Computed values

| Crystal | Space group | System | Method | E_g of the adopted band structure in HSE06 with spin-orbit interaction [eV] |
|---|---|---|---|---|
| ordered GaSb₀.₂₅As₀.₇₅ | P-43m | - | r2SCAN's bands fitted to HSE06's (with spin-orbit coupling) | 0.68 |
| CdBeS₂ | I-42d | - | r2SCAN's bands fitted to HSE06's (with spin-orbit coupling) | 3.52 |
| AgInSnSe4 | I-4 | - | r2SCAN's bands fitted to HSE06's (with spin-orbit coupling) | 1.49 |
| tellurobismuthite (bismuth telluride) | - | temperature: 300, bands: hse06, carriers: holes, doping: 19 | r2SCAN's bands fitted to HSE06's (with spin-orbit coupling) | 0.08 |
| 4H-ZnS | P63mc | - | r2SCAN's bands fitted to HSE06's (with spin-orbit coupling) | 3.29 |
| Cs₄ZnP₂ | R-3m | - | r2SCAN's bands fitted to HSE06's (with spin-orbit coupling) | 1.49 |
| Cu₂MgSiSe₄ | I-42m | - | r2SCAN's bands fitted to HSE06's (with spin-orbit coupling) | 1.96 |
| Sc₃InS₆ | C2/c | temperature: 900, bands: hse06, carriers: holes, doping: 19 | r2SCAN's bands fitted to HSE06's (with spin-orbit coupling) | 2.19 |